Calculated properties

Q: What does DFT-PBE give for the (110) surface of PtNi5 (Pmmm) (6.3 Å film)?
A: The work function Φ is 5.12 eV.

Task: estimate the PBE+D4 result for a Bi_S center in a sheet of In₆TeSe₃S₂ (1-in-6 replacement) (remark: doubtful).
Answer: work function Φ 5.56 eV